DFT results

crystal & space group & system & functional & result \\
\hline
orthorhombic CuAg$_5$Sc$_6$ & Immm & - & vdW-DF & D(E) averaged from about 0.4 eV below to about 0.4 eV above E$_F$ 1.000 states/eV per atom \\
stannite copper cadmium tin selenide & I-42m & Te at the Se position, 1/16 substitution & DFT-r2SCAN & cell length a 5.884 Å; lattice constant c 11.52 Å; mean distance between the dopant and its 4 nearest neighbours 2.665 Å; lattice volume change on a per-atom basis 1.361 % \\
Si3CO8 & C2 & - & SevenNet-0 (machine-learned potential) & bulk modulus K 57 GPa \\
pyrite-type platinum pernitride & - & Bi at the Pt position, 1/8 substitution & DFT (LDA) & calculated largest energy gap near the Fermi level 0.704 eV; calculated energy of the lowest unoccupied state relative to the highest occupied state 0.000 eV \\